Simulation summary

Q: What does DFT (PBE) give for a (110)-oriented face-centered cubic palladium surface (thickness t = 9.6 Å) (remark: doubtful: it includes the strain energy of another functional's geometry)?
A: The surface energy is 1.58 J/m2.
In experiments on Pd (fcc, Fm-3m), the mean surface energy is 2.1 J/m².

Task: estimate the DFT (PBE) result for a neutral Sc monovacancy (V_Sc) (site 2 of 2) in monoclinic ordered Sc0.75Al0.25N [C2/m] (32-atom supercell).
Answer: mean outward shift of the defect site's first shell of neighbours 0.140 Å and largest shift of a host atom 0.202 Å

Q: What does r2SCAN meta-GGA give for ThS [Fm-3m]?
A: The density of states within about 0.2 eV of the Fermi level is 0.625 states/eV per atom.

Task: estimate the r2SCAN meta-GGA result for hexagonal TaMoS2Te2 [P-6m2].
Answer: density of states within about 0.4 eV of the Fermi level 0.475 states/eV per atom

Task: estimate the DFT (PBE) result for orthorhombic PtNiAl2 [Pmn21] (remark: doubtful: it includes the strain energy of another functional's geometry).
Answer: formation energy -0.73 eV/atom

Task: estimate the vdW-DF2 result for Cu-site Ag (Ag_Cu) (site 2 of 4) in rhombohedral Co2PtCu4 [R3m] (25% Ag-doped, under -3.6% (0001) epitaxial strain).
Answer: density of states within about 0.4 eV of the Fermi level 0.712 states/eV per atom, spin polarisation near the Fermi level -56.88 %, net spin moment of the cell 3.327 μB and largest spin moment on one atom 1.634 μB

Task: estimate the DFT (PBEsol) result for a neutral Al monovacancy (V_Al) in orthorhombic Cu6AlSn [Pmm2] (32-site supercell, all Δμ = 0 relative to the elemental phases).
Answer: formation energy 2.39 eV

Q: What does DFT-LDA give for a (100)-oriented monoclinic HfTi5N6 surface [C2/m] (thickness t = 4.5 Å)?
A: The surface energy is 3.37 J/m2.

Q: What does vdW-DF-C09 give for a neutral In monovacancy (V_In) in rhombohedral AlInO3 [R32] (40-atom supercell)?
A: The net spin moment of the cell is 3 μB and the largest spin moment on one atom is 0.439 μB.

Q: What does MACE-MPA-0 (machine-learned potential) give for a (110)-oriented orthorhombic Li4C2PN3 surface [Amm2] (thickness t = 6.0 Å)?
A: The surface energy is 0.24 J/m2.

Q: What does PBE+D3(BJ) give for Cl-site S (S_Cl) (site 4 of 4) in monoclinic ordered Hf0.5Ti0.5Cl4 [P2] (1 out of 24)?
A: The substitution energy is 2.42 eV.

Task: estimate the r2SCAN meta-GGA result for a (010)-oriented orthorhombic PdNiSi2 surface [Pmn21] (thickness t = 5.4 Å).
Answer: mean distance to the nearest neighbour 2.326 Å, distance between the film's outermost nuclei 4.261 Å and shortest distance between two atoms 2.268 Å